First-principles data

[N12] Mn2CoAl (F-43m), +3% biaxial strain in the (110) plane (remark: doubtful): lowest optical phonon frequency at Γ (imaginary shown as negative) = 255.3 cm-1
[PBEsol] TlAgS (#62): lowest optical phonon frequency at Γ (imaginary shown as negative) = 25.29 cm-1
[r2SCAN] SiSn (P63mc): lowest optical phonon frequency at Γ (imaginary shown as negative) = 30.36 cm-1
[PBEsol] Au2Ta3 (#139): lowest optical phonon frequency at Γ (imaginary shown as negative) = 95.73 cm-1
[PET-MAD-S 1.6+D3(BJ) (machine-learned potential)] ordered AuBr0.5I0.5 (#113), uniaxially strained by -1% along [110]: lowest optical phonon frequency at Γ (imaginary shown as negative) = 20.76 cm-1
[PET-MAD-S 1.6 (machine-learned potential)] Mg3AgZn2 (P4/mmm): lowest optical phonon frequency at Γ (imaginary shown as negative) = 89.15 cm-1
[PET-OMat-S (machine-learned potential)] CoHfSrAs2 (#119): lowest optical phonon frequency at Γ (imaginary shown as negative) = 77.49 cm-1
[PET-MAD-S 1.6 (machine-learned potential)] Mo4N3 (#166): lowest optical phonon frequency at Γ (imaginary shown as negative) = -62.43 cm-1